Calculated properties

NaZn13-type BaCu$_{13}$
functional: r2SCAN meta-GGA
phonon free energy at 50 K: 28 meV per atom
phonon free energy at 100 K: 25 meV per atom
phonon free energy at 200 K: 5 meV per atom
phonon free energy at 298 K: -25 meV per atom
phonon free energy at 600 K: -162 meV per atom
phonon free energy at 1000 K: -403 meV per atom

KYS$_{2}$ [R$\bar{3}$m, No. 166]
functional: r2SCAN+rVV10
phonon free energy at 50 K: 33 meV per atom
phonon free energy at 100 K: 30 meV per atom
phonon free energy at 200 K: 13 meV per atom
phonon free energy at 298 K: -14 meV per atom
phonon free energy at 600 K: -141 meV per atom
phonon free energy at 1000 K: -368 meV per atom

Ce3AlC [Pm-3m]
functional: r2SCAN meta-GGA
phonon free energy at 50 K: 27 meV per atom
phonon free energy at 100 K: 21 meV per atom
phonon free energy at 200 K: -3 meV per atom
phonon free energy at 298 K: -38 meV per atom
phonon free energy at 600 K: -188 meV per atom
phonon free energy at 1000 K: -446 meV per atom

MgP2O6 [C2/c]
functional: r2SCAN meta-GGA
phonon free energy at 50 K: 100 meV per atom
phonon free energy at 100 K: 99 meV per atom
phonon free energy at 200 K: 93 meV per atom
phonon free energy at 298 K: 81 meV per atom
phonon free energy at 600 K: 15 meV per atom
phonon free energy at 1000 K: -123 meV per atom

Fe$_{2}$O(PO$_{4}$) [C2/c, No. 15]
functional: r2SCAN+U
phonon free energy at 50 K: 81 meV per atom
phonon free energy at 100 K: 80 meV per atom
phonon free energy at 200 K: 72 meV per atom
phonon free energy at 298 K: 58 meV per atom
phonon free energy at 600 K: -21 meV per atom
phonon free energy at 1000 K: -177 meV per atom

chalcopyrite LiGaTe2 [I-42d]
functional: r2SCAN+rVV10
phonon free energy at 50 K: 30 meV per atom
phonon free energy at 100 K: 24 meV per atom
phonon free energy at 200 K: 1 meV per atom
phonon free energy at 298 K: -33 meV per atom
phonon free energy at 600 K: -179 meV per atom
phonon free energy at 1000 K: -432 meV per atom

sarcopside-type Ni$_{3}$(PO$_{4}$)$_{2}$ [P2$_{1}$/c, No. 14]
functional: r2SCAN+U
phonon free energy at 50 K: 88 meV per atom
phonon free energy at 100 K: 87 meV per atom
phonon free energy at 200 K: 80 meV per atom
phonon free energy at 298 K: 68 meV per atom
phonon free energy at 600 K: -4 meV per atom
phonon free energy at 1000 K: -150 meV per atom

D019 WIr3 [P63/mmc]
functional: r2SCAN meta-GGA
phonon free energy at 50 K: 28 meV per atom
phonon free energy at 100 K: 25 meV per atom
phonon free energy at 200 K: 6 meV per atom
phonon free energy at 298 K: -24 meV per atom
phonon free energy at 600 K: -159 meV per atom
phonon free energy at 1000 K: -397 meV per atom

BaO$_{3}$ [Aea2, No. 41]
functional: r2SCAN meta-GGA
phonon free energy at 50 K: 56 meV per atom
phonon free energy at 100 K: 53 meV per atom
phonon free energy at 200 K: 37 meV per atom
phonon free energy at 298 K: 13 meV per atom
phonon free energy at 600 K: -99 meV per atom
phonon free energy at 1000 K: -304 meV per atom

ZnBeTe$_{2}$ [Pmn2$_{1}$, No. 31]
functional: r2SCAN+rVV10
phonon free energy at 50 K: 36 meV per atom
phonon free energy at 100 K: 32 meV per atom
phonon free energy at 200 K: 12 meV per atom
phonon free energy at 298 K: -18 meV per atom
phonon free energy at 600 K: -152 meV per atom
phonon free energy at 1000 K: -387 meV per atom

Zr3Pt4Sb4 [I-42m]
functional: r2SCAN meta-GGA
phonon free energy at 50 K: 26 meV per atom
phonon free energy at 100 K: 22 meV per atom
phonon free energy at 200 K: 0.0 meV per atom
phonon free energy at 298 K: -32 meV per atom
phonon free energy at 600 K: -176 meV per atom
phonon free energy at 1000 K: -427 meV per atom

Y$_{2}$Ti$_{4}$O$_{11}$ [C2/c, No. 15]
functional: r2SCAN meta-GGA
phonon free energy at 50 K: 71 meV per atom
phonon free energy at 100 K: 69 meV per atom
phonon free energy at 200 K: 62 meV per atom
phonon free energy at 298 K: 47 meV per atom
phonon free energy at 600 K: -33 meV per atom
phonon free energy at 1000 K: -195 meV per atom